Simulation summary

According to SevenNet-l3i5 (machine-learned potential), MoRu3Si2 (space group P4/mmm) has a formation energy of -0.42 eV per atom.
At the GAM level, MoCo3Si4 (space group R3) (-3% biaxial strain in the (10-10) plane) shows a computed band gap of 0.00 eV.